Calculated properties

r2SCAN+rVV10 predicts that antimony arsenide [#15] (remark: doubtful: it includes the strain energy of another functional's geometry) has a total-energy difference E − E(ordered Imm2) of 24.26 meV per atom.
GAM predicts that SnCd2Sr3Ge [#15] (remark: doubtful: it includes the strain energy of another functional's geometry) has a total-energy difference E − E(ordered Imm2) of -2.311 meV per atom.
B1WC predicts that RbKMg2BiSb [Pmm2] (remark: doubtful: it includes the strain energy of another functional's geometry) has a total-energy difference E − E(ordered Imm2) of 0.834 meV per atom.
r2SCAN meta-GGA predicts that Na2RbCsSeS [#25] has a total-energy difference E − E(ordered Imm2) of 2.204 meV per atom.
optB88-vdW gives Cd3S2Te [#9] (remark: doubtful: it includes the strain energy of another functional's geometry) a total-energy difference E − E(ordered Imm2) of -1.763 meV per atom.
DFT (PBEsol) gives Rb2PdSSe [C2/m] (C2/m order with 100% unlike pairs) a total-energy difference E − E(ordered Imm2) of 0.687 meV per atom.
r2SCAN-L predicts that ordered WS0.5Se1.5 [#8] (remark: doubtful: it includes the strain energy of another functional's geometry) has a total-energy difference E − E(ordered Imm2) of -1.016 meV per atom.
HSE06 hybrid DFT gives Ga5N2P2As [#20] (remark: doubtful: it includes the strain energy of another functional's geometry) a total-energy difference E − E(ordered Imm2) of -0.677 meV per atom.
DFT (PBEsol) predicts that CdPb2S2Se [#71] has a total-energy difference E − E(ordered Imm2) of 4.274 meV per atom.
MACE-MPA-0 (machine-learned potential) predicts that ordered PbSe0.75Te0.25 [#65] has a total-energy difference E − E(ordered Imm2) of -6.467 meV per atom.
LAK predicts that Ge2SnSSe2 [#5] (C2 ordering, 56% unlike pairs) (remark: doubtful: it includes the strain energy of another functional's geometry) has a total-energy difference E − E(ordered Imm2) of -4.058 meV per atom.
HSE06 hybrid DFT gives Na3BrI2 [#1] (P1 ordering, 50% unlike pairs) (remark: doubtful: it includes the strain energy of another functional's geometry) a total-energy difference E − E(ordered Imm2) of 1.865 meV per atom.
AM05 predicts that In2AsPS6 [#59] (remark: doubtful: it includes the strain energy of another functional's geometry) has a total-energy difference E − E(ordered Imm2) of -0.105 meV per atom.
HSE06 hybrid DFT gives KNaCu2S2 [Cm] (Cm order with 64% unlike pairs) (remark: doubtful: it includes the strain energy of another functional's geometry) a total-energy difference E − E(ordered Imm2) of 0.045 meV per atom.
PBEsol+D3(BJ) predicts that Li2SnTe3 [Cm] (Cm order) (remark: doubtful: it includes the strain energy of another functional's geometry) has a total-energy difference E − E(ordered Imm2) of 75.59 meV per atom.
WC gives InSc2Y2N5 [#5] (remark: doubtful: it includes the strain energy of another functional's geometry) a total-energy difference E − E(ordered Imm2) of -5.677 meV per atom.